Calculated properties

We ran r2SCAN+rVV10 on a free-standing (001) slab of tetragonal (P42/nmc) HfO₂ with 6 cation layers (planes indexed in a 3.6 Å × 3.6 Å × 5.2 Å cell, peroxide-type O adatom coverage of 2 per 25 Å² cell on each face) (remark: not checked against measurements; it may have no barrier to the lower form; only metastable) and found that its effective coordination number in cation layer 1, counted from the surface with the higher vacuum level is 6.6, its effective coordination number in cation layer 2, counted from the surface with the higher vacuum level is 6.1, its effective coordination number in cation layer 3, counted from the surface with the higher vacuum level is 6.5, its effective coordination number in cation layer 4, counted from the surface with the higher vacuum level is 6.6, its effective coordination number in cation layer 5, counted from the surface with the higher vacuum level is 6.7 and its effective coordination number in cation layer 6, counted from the surface with the higher vacuum level is 6.9.
When the O-site F dopant in amorphous InGaZnO (In/Ga/Zn = 1/1/2) (site: O, original coordination: 2 Zn (1.92, 1.95 Å) + 1 In (2.11 Å), Fermi level: CBM, reference states: ½F₂ and ½O₂) is calculated with DD-PBE0 (remark: a learned potential made the glass; not checked against measurements; one site in one model), the formation energy in charge state +1 is -0.60 eV.